First-principles data

Compound & Symmetry & Case & Theory & Remark & Result \\
\hline
alpha-W & - & substitutional Zr impurity (Zr_W) & r2SCAN & the same calculation in PBEsol missed its lab check & relaxation volume 4.2 Å3; biaxial strain coefficient of the formation energy, (110) plane, tensile strain positive -100 meV/%; formation energy change per unit tensile strain under [100] uniaxial stress -39 meV/% \\
wurtzite GaN & - & H–F complex (H_i–F_N), lowest-energy structure taken separately for each charge & r2SCAN & not checked against measurements & ΔV_rel (q = +1, EF = EV) 9.2 Å3; relaxation volume at charge +1, Fermi level at the bottom of the conduction band 14.9 Å3; strain derivative of the defect formation energy, dE_f/dε, for biaxial tension in the (001) plane, q = +1, EF at the VBM -185 meV/%; strain derivative of the defect formation energy for uniaxial stress along [100] (tensile strain positive), charge state +1, EF at the VBM, minimum over defect orientations -101 meV/%; maximum strain derivative of the defect formation energy over orientations, uniaxial tension along [100], charge state +1, Fermi level at the VBM -5 meV/% \\
diamond (C) & - & substitutional Cd impurity (Cd_C), lowest-energy structure taken separately for each charge & DD-r2SCAN & - & ΔV_rel (q = -1, EF = EV) 15.5 Å3; relaxation volume at charge -1, Fermi level at the bottom of the conduction band 14.7 Å3; strain derivative of the defect formation energy, dE_f/dε, for biaxial tension in the (001) plane, q = -1, EF at the VBM -813 meV/%; strain derivative of the defect formation energy for uniaxial stress along [110] (tensile strain positive), charge state -1, EF at the VBM, minimum over defect orientations -446 meV/%; maximum strain derivative of the defect formation energy over orientations, uniaxial tension along [110], charge state -1, Fermi level at the VBM -359 meV/% \\
4H-SiC & - & Co interstitial (Co_i), in the lowest-lying minimum on its diffusion path & HSE06 & not checked against measurements & ΔV_rel (q = +1, EF = EV) 7.9 Å3; relaxation volume at charge +1, Fermi level at the bottom of the conduction band 8.3 Å3 \\
beta-Si3N4 & - & O interstitial (O_i), in the lowest-lying minimum on its diffusion path & PBEsol & a rival form or path lies close; not checked against measurements & ΔV_rel (q = -2, EF = EV) 3.2 Å3; relaxation volume at charge -2, Fermi level at the bottom of the conduction band -1.0 Å3 \\
monoclinic HfO2 & P21/c, monoclinic & Y incorporated on the Hf sublattice (Y_Hf), lowest-energy structure taken separately for each charge & HSE06 & not checked against measurements & ΔV_rel (q = -1, EF = EV) 7.0 Å3; relaxation volume at charge -1, Fermi level at the bottom of the conduction band 6.9 Å3; strain derivative of the defect formation energy, dE_f/dε, for biaxial tension in the (001) plane, q = -1, EF at the VBM -159 meV/%; ∂E_form/∂ε for [100] uniaxial loading with free lateral relaxation, tensile strain positive, charge -1, Fermi energy at the VBM -78 meV/% \\
diamond cubic Si & Fd-3m & Au on Si's site, in its lowest form at each charge & r2SCAN & the spin is unsure & ΔV_rel (q = -1, EF = EV) 2.1 Å3; relaxation volume at charge -1, Fermi level at the bottom of the conduction band 4.9 Å3; minimum dE_f/dε over defect orientations for biaxial tensile strain in the (001) plane, q = -1, EF at the VBM -171 meV/%; biaxial strain coefficient of the defect formation energy ((001) plane, tensile positive), highest value over all orientations, charge state -1, Fermi energy at the valence-band edge 62 meV/%; strain derivative of the defect formation energy for uniaxial stress along [110] (tensile strain positive), charge state -1, EF at the VBM, minimum over defect orientations -80 meV/%; maximum strain derivative of the defect formation energy over orientations, uniaxial tension along [110], charge state -1, Fermi level at the VBM 29 meV/% \\
monoclinic ZrO2 & - & Hf incorporated on the Zr sublattice (Hf_Zr), lowest-energy structure taken separately for each charge & r2SCAN & not checked against measurements & relaxation volume in charge state 0 -0.8 Å3; formation energy sensitivity to equibiaxial tensile strain in the (001) plane for the defect with charge 0, ∂E_form/∂ε 14 meV/%; dE_f/dε (uniaxial stress ∥ [100], tensile ε > 0, q = 0) 4 meV/% \\